DFT results

[HSE06 on r2SCAN geometries] amorphous InGaZnO4 of low density (4.75 g/cm³), O atom (bonded to 2 In and 1 Zn; to 3 In and 1 Zn without the defect; 2.92 Å from the defect) at interstitial H (charge -1; as a hydroxyl; nearest metals In at 2.6 Å, Zn at 2.7 Å, In at 2.7 Å, Ga at 3.0 Å and Ga at 3.1 Å) (remark: such values missed their lab check; a learned potential made the glass; metals trap two of the electrons, and in HSE06 such forms are almost never as stable as charge +1; the sign means little, as η is near 1): electric quadrupole coupling constant C_Q of the O-17 nucleus = 5.01 MHz